First-principles data

DFT (r2SCAN) gives Li2CaMgBr4Cl2 [P1] a volume of 24.8 Å³/atom. PET-OMat-S (machine-learned potential) gives Co4HfZrGe4 [Cmmm] a transverse elastic wave velocity in the polycrystal of 2.742 km s⁻¹ and an elastic Debye temperature θD of 373.5 K. DFT-LDA predicts that ZnNi2Sb [Fm-3m] has a stiffness matrix element C44 of 50.93 GPa, a Poisson's ratio νH in the Hill approximation of 0.409, a polycrystalline longitudinal sound velocity of 4.720 km s⁻¹, a transverse elastic wave velocity in the polycrystal of 1.847 km s⁻¹ and an elastic Debye temperature θD of 264.2 K. MACE-MPA-0 (machine-learned potential) gives Ti2MoSb [P4/mmm] a lowest ω_opt(Γ) (< 0 if imaginary) of 97.68 cm-1. MACE-MPA-0 (machine-learned potential) gives LaAu2Zn2 [I4/mmm] (+1.5% strain applied along the [001] axis) an E_strained − E_unstrained of 0.450 meV/atom and a σ (uniaxial, tension positive) of 0.474 GPa. DFT (PBEsol) gives LaPt2Al2 [P4/mmm] (in the LaPt2Zn2 lattice) a product of resistivity and electron mean free path along the c direction of 18.16 10⁻¹⁶ Ω m². CHGNet 0.3.0 (machine-learned potential) predicts that Au2CrO2 [P-3m1] (+0.5% (0001) biaxial strain) (remark: without LO-TO splitting) has a highest phonon wavenumber at q = 0 (without LO–TO splitting) of 471 cm-1. DFT (r2SCAN) predicts that La3Cd2Sn2 [Immm] has a crystallographic density Dx of 6.697 g/cc, a ⟨dNN⟩ of 3.046 Å, a lattice parameter a of 4.610 Å, a unit-cell edge length b of 4.649 Å, a cell length c of 20.34 Å and a Cd–neighbour distance averaged over the 3 closest atoms of 2.797 Å. r²SCAN+D3(BJ) gives In2Al2PSb3 [R3m] a DOS within ~0.2 eV of EF of 0.031 states/eV per atom. DFT-LDA gives Li2SiSe3 [Imm2] a formation energy from the elements of -0.84 eV atom⁻¹. HSE12s predicts that Sn2GeSi [P3m1] (+0.75% biaxial strain in the (11-20) plane) has a theoretical electronic band gap of 0.00 eV. HSEsol gives CsLiMnTe2 [I-4m2] (-0.8% biaxial strain in the (001) plane) (remark: not the ground state) a maximum local spin moment of 4.611 μB, an E_strained − E_unstrained of 0.577 meV/atom and a half-trace of the in-plane stress tensor (compression negative) of -0.366 GPa. GW (G0W0@r²SCAN) gives Be2SnSiAs4 [I-4] a theoretical electronic band gap of 1.38 eV. MACE-MPA-0 (machine-learned potential) gives TiZn2Si [P4/mmm] (+1% (001) biaxial strain) a volume of 14.5 Å³/atom. hybrid DFT (HSE06) gives Sr4SnGeO8 [C2/m] a theoretical smallest direct gap of 4.553 eV. DFT (r2SCAN) gives CsTlIn2I4 [P2/m] (+1% strain applied along the [010] axis) a lattice parameter a of 8.806 Å, a unit-cell edge length b of 5.140 Å, a cell length c of 8.821 Å, a crystallographic density Dx of 4.748 g/cc, a ⟨dNN⟩ of 3.541 Å and a min. In–1NN distance of 3.472 Å. DFT (PBEsol) gives dimanganese boride (Mn2B) [I4/mcm] (+2% (100) biaxial strain) (remark: without LO-TO splitting) a highest phonon wavenumber at q = 0 (without LO–TO splitting) of 624 cm-1. DFT (r2SCAN) predicts that epsilon1-tricopper germanide [Pmmn] (under biaxial strain of +1.5% in the (001) plane, other dimensions fixed) has a ⟨dNN⟩ of 2.586 Å, a min. Ge–1NN distance of 2.576 Å and a longest Ge–neighbour distance in the first coordination sphere of 2.678 Å. DFT (PBEsol) predicts that Ca2TaNbO7 [Cm] has a B0 of 93 GPa. DFT-LDA gives Ta2NbN3 [Cm] (remark: doubtful: it includes the strain energy of another functional's geometry) a formation energy from the elements of -1.57 eV atom⁻¹. PET-OMAD-S (machine-learned potential) predicts that BAl2N3 [Cmc21] has an average lattice thermal conductivity at room temperature of 95.65 W/mK and an isotropic average of the lattice thermal conductivity tensor at room temperature in the absence of isotopic disorder of 96.78 W/mK. DFT (r2SCAN) gives TiPtHg [P4/nmm] a formation energy from the elements of -0.51 eV atom⁻¹. TASK gives NbIrSi [F-43m] a theoretical smallest direct gap of 1.462 eV. vdW-DF2 gives Li3Y6Al2In [Immm] (remark: doubtful: it includes the strain energy of another functional's geometry) a formation energy from the elements of -0.25 eV atom⁻¹.